Calculated properties

Calculations on Hg₂MgZnSe₄ (space group I4̄) with GGA-PBEsol yield an atomic volume of 26.5 Å3/atom.

Calculations on a sheet of LaH2Cl with HSE12s yield an IP of 6.71 eV.

Calculations on Sc₆Sb₅Se(010) surface (space group C2/m) (slab thickness = 6.1 Å) with r²SCAN yield a vacuum work function of 4.25 eV.

With LDA, we obtain for the Bi_Sn defect in MgSnPAs (space group I2₁2₁2₁) (substitution level 1/8) a theoretical maximum bandgap in the neighbourhood of the Fermi energy of 0.213 eV and a theoretical electronic gap between occupied and empty levels of 0.000 eV.

Calculations on the (010) face of dysprosium orthoniobate (DyNbO₄) (space group C2/c) (slab thickness = 10.9 Å) with HSE yield a largest atomic spin magnetic moment of 4.912 μ_B.

With MACE-MPA-0 (machine-learned potential), we obtain for Co₅Cu (space group P6̄m2) a lowest optical-branch frequency at the BZ center (negative for an imaginary mode) of 68.10 cm^-1.

With HSE, we obtain for the neutral V_Ca defect in Rb₂SrCaAs₂ (space group P4̄m2) (24 atoms/cell) a theoretical maximum bandgap in the neighbourhood of the Fermi energy of 0.888 eV, a theoretical electronic gap between occupied and empty levels of 0.000 eV, a total magnetization of the cell of 2 μ_B and a largest atomic spin magnetic moment of 0.198 μ_B.

Calculations on a neutral Be vacancy (site 1 of 2) in C14 Be2W (space group P63/mmc) (36-atom cell) with HSE yield a D(E) averaged from about 0.4 eV below to about 0.4 eV above EF of 0.214 states/eV per atom.